crystal & symmetry & case & theory & result \\
\hline
layered lithium niobite & - & 600 K & r2SCAN & median vg of heat-carrying phonons along the κ_max direction 3.8 km s⁻¹; median heat-carrier lifetime in the most thermally conductive direction 1.8 ps \\
orthorhombic ordered GeTe0.5Se0.5 & #26 & 300 K & r2SCAN+rVV10 & median group speed of heat-carrying modes in the direction of poorest heat conduction 1.2 km s⁻¹; median relaxation time of heat-carrying phonons along the lowest-κ direction 4.8 ps \\
orthorhombic MnOSe & #62 & 300 K & r2SCAN+rVV10 & median vg of heat-carrying phonons along the κ_max direction 2.6 km s⁻¹; median heat-carrier lifetime in the most thermally conductive direction 28 ps \\
monoclinic CuInMo2O8 & #15 & 600 K & r2SCAN & median vg of heat-carrying phonons along the κ_max direction 2.0 km s⁻¹; median heat-carrier lifetime in the most thermally conductive direction 1.9 ps \\
orthorhombic BaLaCuTe3 & #62 & 300 K & r2SCAN+rVV10 & median vg of heat-carrying phonons along the κ_max direction 1.2 km s⁻¹; median heat-carrier lifetime in the most thermally conductive direction 11 ps \\
KMnSb & P4/nmm & at 300 K & r2SCAN+rVV10 & median group speed of heat-carrying modes in the direction of poorest heat conduction 1.1 km s⁻¹; median relaxation time of heat-carrying phonons along the lowest-κ direction 26 ps \\
monoclinic CaW2O6 & #12 & 600 K & r2SCAN+U & median group speed of heat-carrying modes in the direction of poorest heat conduction 1.5 km s⁻¹; median relaxation time of heat-carrying phonons along the lowest-κ direction 5.9 ps \\
tetragonal NdBi2O4Br & #123 & 300 K & r2SCAN & median group speed of heat-carrying modes in the direction of poorest heat conduction 1.6 km s⁻¹; median relaxation time of heat-carrying phonons along the lowest-κ direction 52 ps \\
InSe & C2/m & at 600 K & r2SCAN+rVV10 & median group speed of heat-carrying modes in the direction of poorest heat conduction 0.88 km s⁻¹; median relaxation time of heat-carrying phonons along the lowest-κ direction 8.5 ps \\
monoclinic AuInS & #14 & 300 K & r2SCAN & median vg of heat-carrying phonons along the κ_max direction 1.3 km s⁻¹; median heat-carrier lifetime in the most thermally conductive direction 48 ps \\
tetragonal Ba2Ca2SbAsO & #107 & 300 K & r2SCAN+rVV10 & median vg of heat-carrying phonons along the κ_max direction 2.0 km s⁻¹; median heat-carrier lifetime in the most thermally conductive direction 11 ps \\
trigonal tungsten sulfide selenide & #164 & 300 K & r2SCAN+rVV10 & median vg of heat-carrying phonons along the κ_max direction 2.3 km s⁻¹; median heat-carrier lifetime in the most thermally conductive direction 68 ps \\
monoclinic SrMn4O8 & #12 & 600 K & r2SCAN+U & median vg of heat-carrying phonons along the κ_max direction 4.1 km s⁻¹; median heat-carrier lifetime in the most thermally conductive direction 1.4 ps \\
orthorhombic InAlSe3 & #36 & 300 K & r2SCAN+rVV10 & median vg of heat-carrying phonons along the κ_max direction 1.6 km s⁻¹; median heat-carrier lifetime in the most thermally conductive direction 20 ps \\
rhombohedral Y2CBr2 & #166 & 300 K & r2SCAN+rVV10 & median vg of heat-carrying phonons along the κ_max direction 2.2 km s⁻¹; median heat-carrier lifetime in the most thermally conductive direction 11 ps \\
monoclinic RbCrV2O7 & #13 & 600 K & r2SCAN+U & median group speed of heat-carrying modes in the direction of poorest heat conduction 1.5 km s⁻¹; median relaxation time of heat-carrying phonons along the lowest-κ direction 6.9 ps \\
monoclinic CrPSe3S & #12 & 600 K & r2SCAN+rVV10 & median group speed of heat-carrying modes in the direction of poorest heat conduction 1.2 km s⁻¹; median relaxation time of heat-carrying phonons along the lowest-κ direction 22 ps \\
orthorhombic CaBi2S4 & #62 & 300 K & r2SCAN+rVV10 & median group speed of heat-carrying modes in the direction of poorest heat conduction 1.3 km s⁻¹; median relaxation time of heat-carrying phonons along the lowest-κ direction 22 ps \\
monoclinic Zr2O(AsO4)2 & #12 & 600 K & r2SCAN & median vg of heat-carrying phonons along the κ_max direction 2.3 km s⁻¹; median heat-carrier lifetime in the most thermally conductive direction 0.72 ps \\
monoclinic SbAsTe3 & #12 & 300 K & r2SCAN+rVV10 & median vg of heat-carrying phonons along the κ_max direction 1.2 km s⁻¹; median heat-carrier lifetime in the most thermally conductive direction 8.5 ps \\
α-zinc metaphosphate & - & 300 K & r2SCAN & median group speed of heat-carrying modes in the direction of poorest heat conduction 2.1 km s⁻¹; median relaxation time of heat-carrying phonons along the lowest-κ direction 8.3 ps \\
trigonal WTeSe & #164 & 600 K & r2SCAN+rVV10 & median group speed of heat-carrying modes in the direction of poorest heat conduction 1.3 km s⁻¹; median relaxation time of heat-carrying phonons along the lowest-κ direction 98 ps \\
orthorhombic ditantalum pentoxide & #63 & 600 K & r2SCAN & median vg of heat-carrying phonons along the κ_max direction 2.5 km s⁻¹; median heat-carrier lifetime in the most thermally conductive direction 3.7 ps \\
orthorhombic dialuminum triselenide & #44 & 300 K & r2SCAN+rVV10 & median group speed of heat-carrying modes in the direction of poorest heat conduction 1.5 km s⁻¹; median relaxation time of heat-carrying phonons along the lowest-κ direction 27 ps \\